Simulation summary

LDA on r²SCAN+rVV10 geometries predicts that a free-standing (101) slab of tetragonal (P42/nmc) HfO₂ with 6 cation layers (indexed on a 3.6 × 3.6 × 5.2 Å cell, bare, doped with 1 Si for Hf per 45 Å² cell, dopants in the middle layers) (remark: not checked against measurements) has an E_sol (α-cristobalite in, m-HfO₂ out) of 0.659 eV per Si and an absolute difference in vacuum-level step between the doped and undoped films of 0.10 eV.